- (CH$_{3}$)$_{3}$CNH$_{2}$ on CO-precovered Rh(111) (7.9 CO/nm²), periodic surface cell of 1.01 square nanometres: rev-vdW-DF2 (remark: this method missed its lab check on clean surfaces) adsorption energy (negative if bound) -1.74 eV, change in adsorption energy from the clean surface (positive if weaker) -0.30 eV
- CH$_{3}$ on the DMBD-covered Ru(10$\bar{1}$5) surface (1.2 DMBD nm⁻²), 1.69 nm² cell, dmbd: 2,3-dimethylbutadiene: optB88-vdW//rev-vdW-DF2 (remark: the same calculation in rev-vdW-DF2 missed its lab check on clean surfaces) adsorption energy (negative if bound) -2.57 eV
- Si$_{2}$H$_{6}$ adsorbate on the Mo(110) slab with a pre-existing adlayer of 2.3 Cp rings/nm², periodic surface cell of 1.75 square nanometres: RPBE//rev-vdW-DF2 (remark: the same calculation in rev-vdW-DF2 missed its lab check on clean surfaces; an adsorbed state may be short-lived; it may split as it lands) adsorption energy (negative if bound) 0.34 eV